r2SCAN+rVV10 predicts that dichlorobis(cyclopentadienyl)hafnium adsorbed on a full inhibitor layer of acetylacetone (enol) (bound by Hacac → C5H7O2* + ½ H2; 2.7 per nm²), less one molecule per cell, on bare W(110) (1.48 nm² cell) (remark: not checked against measurements) has a molecular adsorption energy (negative if bound) of -2.06 eV.
DFT-r2SCAN predicts that oxygen interstitial migration in GaSb (path: the lowest for long-range travel, charge 0) (remark: not checked against measurements) has a lowest principal value of the saddle's elastic dipole less the ground state's orientation average (positive if it expands the crystal) of -2.2 eV, a middle principal value of the saddle's elastic dipole less the ground state's orientation average (positive if it expands the crystal) of 0.8 eV and a highest principal value of the saddle's elastic dipole less the ground state's orientation average (positive if it expands the crystal) of 1.5 eV.
DFT-HSE06 gives interstitial fluorine in amorphous indium zinc oxide (In:Zn = 1:1) (site of a three-coordinate fluoride anion at charge -1, F bound to two Zn atoms at 2.04 and 2.11 Å and one In at 2.10 Å, Fermi energy at the conduction band edge, with respect to ½F2) (remark: a learned potential made the glass; not checked against measurements; one site in one model) a formation energy (charge -1) of -3.19 eV.
B2GP-PLYP-D3(BJ)//ωB97X-D3(BJ) gives the gas-phase dissociative electron attachment e⁻ + ZnMe(hmds) → Zn(hmds) + CH3⁻ (hmds: bis(trimethylsilyl)amido) (remark: not checked against measurements) a thermochemical threshold energy at 0 K of 3.25 eV.
r2SCAN+rVV10 predicts that Sn on In's site beside a vacancy of Se in free-standing monolayer InSe (remark: such values missed their lab check) has a transition level above valence band (+2/+1) of -0.85 eV, a transition level below conduction band (+2/+1) of 2.93 eV, a transition level relative to the vacuum level (+2/+1) of -7.12 eV, a transition level above valence band (+1/0) of 0.92 eV, a transition level below conduction band (+1/0) of 1.15 eV and a transition level relative to the vacuum level (+1/0) of -5.35 eV.
CCSD(T)//ωB97X-D3(BJ) gives the gas-phase dissociative electron attachment e⁻ + TeH(iPr) → Te(iPr) + H⁻ (remark: not checked against measurements; a structure keeps a stray imaginary mode) a thermochemical threshold energy at 0 K of 1.99 eV.
r2SCAN+rVV10//rev-vdW-DF2 predicts that the reaction CHNH* → CH* + NH* on Si-terminated IrSi(011) (axes b < a < c) (remark: the same calculation in rev-vdW-DF2 missed its lab check) has an activation barrier from the adsorbed reactant of 1.84 eV.
DFT-PBEsol predicts that polar orthorhombic (Pca21) HfO2 with Y on 6.25% of the cation sites and compensating vacancies on 1.56% of the O sites ((001) film at -3% biaxial strain, one quasi-random Hf30Y2O63 cell, single domain, axis 1 the long one and 3 along the polarization as counted from fluorite) (remark: not checked against measurements; functionals disagree widely) has a piezoelectric constant d33,f of a clamped film (along its normal) of -1.16 pm/V.
r2SCAN ΔSCF gives an added Al atom (bonded to 1 O at 1.87 Å, 1 C at 2.07 Å and 1 Al at 2.83 Å; in the electrode's outer plane) at Al on Ti's site (in the electrode's outer plane) in a stack of non-crystalline HfO2 confined between the (001) faces of two Ti3AlC electrodes (remark: atoms' shifts narrowly missed their lab check; one small model of the interface; the stack's own moments are left out) a core-level Al 2p binding energy (from the Fermi level, calibrated to one measured line) of 73.72 eV.
RPBE//r2SCAN+rVV10 gives the removal of one surface atom as SiBr4(g) on initially bare Si0.5Ge0.5(100), with buckled dimers (p(2×2)), after adsorbing 9.8 Br per nm² (1.23 nm² cell) (remark: not checked against measurements; a rebuilt layer, which a real surface needn't reach; an upper bound; one random arrangement of the alloy) a removal energy (at the easiest site found, with any ligands taken from the surface) of -1.33 eV.
DFT-HSE06 predicts that a native oxygen interstitial in monoclinic HfO2 (energetically preferred configuration in each charge state) (remark: not checked against measurements) has a relaxation volume (charge +1, Fermi level at the valence band top) of 6.7 Å³ and a relaxation volume (charge +1, Fermi level at the conduction band bottom) of 6.8 Å³.
transition-state theory with Eckart tunneling on ωB97M-V//ωB97X-D3(BJ) predicts that Zn(C2H5)2 + OH → Zn(CH3CH)(C2H5) + H2O (abstraction, gas phase) (remark: in ωB97M-V at 300 °C it's limited by collisions, so only an upper bound; overstated, as the saddle lies below the reactants) has a log10 of the reaction probability per collision (100 °C, high-pressure limit) of 0.0, a log10 of the reaction probability per collision (200 °C, high-pressure limit) of 0.0, a log10 of the reaction probability per collision (300 °C, high-pressure limit) of -0.1 and a log10 of the reaction probability per collision (400 °C, high-pressure limit) of -0.2.